Calculated properties

At the r2SCAN on HSE06 geometries level, interstitial Co in diamond-cubic Ge (Fd-3m) (at the measured lattice, charge +1, spin 1, about Td symmetry, nucleus: Ge with 4 Ge at 2.45 to 2.49 Å and 1 Co at 2.53 Å, 2.53 Å from the atom with the most spin, mean of 4 alike) (remark: the isotropic part lacks core polarization) shows an isotropic component of the germanium-73 hyperfine tensor of -2.74 MHz and a uniaxial part (A∥ − A_iso)/2 of the Ge-73 hyperfine tensor of 0.62 MHz.